Ba3Sr2Mg2Au4 [P-3m1]; r2SCAN+rVV10; real part of the dielectric function at 633 nm -10; ε″(633 nm) 9.0
BaCa<sub>2</sub>MgZn<sub>4</sub> [R-3m]; DFT (r2SCAN); real part of the dielectric function at 633 nm -10; ε″(633 nm) 12
Co<sub>2</sub>NiIr [I-4m2]; DFT (r2SCAN); real part of the dielectric function at 633 nm -7.0; ε″(633 nm) 29
Mg<sub>7</sub>Al<sub>3</sub> [C2/m]; DFT (r2SCAN); real part of the dielectric function at 633 nm -35; ε″(633 nm) 20